TlSbPF (space group R3m, No. 160) by PBEsol -> computed widest gap near the Fermi level 0.451 eV, computed gap between filled and empty levels 0.451 eV
TiSSe (space group P3m1, No. 156), nanosheet, 4-layer by vdW-DF -> density of states within about 0.2 eV of the Fermi level 0.218 states/eV per atom
ditantalum silicide, film, in (101) orientation,, thickness t ≈ 10 Å by PBEsol -> lattice constant a 6.139 Å, lattice constant b 7.940 Å, mean distance to the nearest neighbour 2.565 Å, height between the outermost atoms 8.166 Å
β-trisilicon tetranitride, neutral vacancy on the N sublattice (site 1 of 2), 28-atom simulation cell by PBE -> mean outward shift of the defect site's first shell of neighbours -0.096 Å, largest shift of a host atom 0.191 Å
tantalum vanadium oxide TaVO5 (space group P21/m, No. 11), (010)-oriented surface, film 7.4 angstroms in thickness by LDA+U -> electron affinity 4.99 eV
barium lanthanum silver oxide Ba2LaAg3O7 (space group Pmmm, No. 47), N replacing O (site 1 of 4), N doping level: 7.14% by PBE -> density of states within about 0.4 eV of the Fermi level 0.347 states/eV per atom
In2GaAlSbAs3 (space group Pmm2, No. 25) by LDA -> longitudinal speed of sound in a polycrystal 4.424 km/s, transverse speed of sound in a polycrystal 2.438 km/s, elastic Debye temperature 272.5 K
In2BSb3 (space group Imm2) by PBEsol -> volume 28.1 Å³ per atom